Computed values

hexagonal Y3AgS3TeSe (P-6)
functional: PBEsol
density: 3.457 g/cm³
mean distance to the nearest neighbour: 2.548 Å
lattice constant a: 9.333 Å
lattice constant c: 4.313 Å
mean distance from the Ag site to its 3 nearest neighbours: 2.394 Å